| Compound | Case | Method | Remark | Result |
|---|---|---|---|---|
| Σ13 [-111](431) symmetric tilt boundary in CsCl-type IrAl | - | RPBE | not checked against measurements | separation work 2.57 J m-2 |
| Σ9 (114)[1-10] symmetric tilt grain boundary in diamond-cubic Si | - | HSE06 | not checked against measurements; a lower structure may exist; may depend on the cell's size | separation work 2.81 J m-2 |
| Σ37 (610)[001] symmetric tilt grain boundary in diamond-cubic Ge | - | r2SCAN | not checked against measurements; may depend on the cell's size | separation work 1.76 J m-2 |
| Σ59 [11-2](7-13) STGB in FCC Cu | - | RPBE | not checked against measurements | separation work 1.93 J m-2 |
| the Σ25 (534)[11-2] symmetric tilt grain boundary in bcc W | - | r2SCAN | not checked against measurements | separation work 5.27 J m-2 |
| the Os2Al3-type Ru2Al3(110) / 8 Cl atoms per nm² / Os2Al3-type Ru2Al3(110) junction | listed from the bottom up, close-packed rows parallel | r2SCAN | this method missed its lab check; an idealized interface | lowest work of separation over all cuts 0.26 J m-2 |
| Σ9 (111)/(-1-15)[1-10] asymmetric tilt grain boundary in bcc Ta | - | PBEsol | not checked against measurements; may depend on the cell's size | separation work 4.50 J m-2 |
| the Σ13 (431)[-111] symmetric tilt grain boundary in fcc Ag | - | PBEsol | not checked against measurements | separation work 1.77 J m-2 |
| (22-43) twin boundary in WC-type TaN | - | RPBE | not checked against measurements; the cut leaves faces that lie above the crystal's plain ones | separation work 3.22 J m-2 |
| (31-43) twin boundary in hcp zirconium | - | r2SCAN | not checked against measurements; r2SCAN puts another bulk phase lower; the work of separation may be too high; may not be converged; may depend on the cell's size; the boundary is a wide layer | separation work 3.02 J m-2 |
| Σ67 [-111](972) STGB in fcc Al | - | PBEsol | not checked against measurements | separation work 1.80 J m-2 |
| (10-14)[1-210] symmetric tilt grain boundary in hcp Hf | - | r2SCAN | not checked against measurements; may depend on the cell's size | separation work 3.29 J m-2 |